Au2ScMgSi2(11-20) in P-6m2, 8.4 Å thick by HSE06 hybrid DFT -> computed energy gap 0.0 eV
Ba4SiGe7 in R3 by GGA-PBEsol -> computed energy gap 0.0 eV
LaAgPb, (11-20) film, about 7 Å thick, with Mg for the outermost Ag by GGA-PBEsol -> computed energy gap 0.0 eV
Mg2ZrTiO6 in P21/c by HSE06 hybrid DFT -> computed energy gap 4.6 eV
NbNiAs, (100) film, about 9 Å thick by HSE06 hybrid DFT -> computed energy gap 0.0 eV
TiTaMn in I4mm, (110) surface, 10.7 Å film by BEEF-vdW -> computed energy gap 0.0 eV
AlY in Cmcm by DFT-LDA -> computed energy gap 0.0 eV
Ga3In3SSe5 in Cm, freestanding sheet, thickness of 2 layers by HSE06+D3 -> computed energy gap 2.1 eV
HgSnS2(11-20) in P-3m1, 3.6 Å thick by r2SCAN meta-GGA -> computed energy gap 1.5 eV
V2MgO5 in Cmcm by HSE06 hybrid DFT -> computed energy gap 3.5 eV
WTl2Cl4Br2(110) in C2/m, 11.4 Å thick by r2SCAN meta-GGA -> computed energy gap 0.0 eV
FeAl5 in Pmma by OFR2 -> computed energy gap 0.0 eV